Simulation summary

| compound | symmetry | method | enthalpy of mixing ΔH_mix from the Cmm2 end members MgZn3Se2Te2 and MgZn3Se2S2 [meV/atom] |
|---|---|---|---|
| monoclinic MgZn3Se2TeS | Cm, monoclinic | B1WC | 15.44 |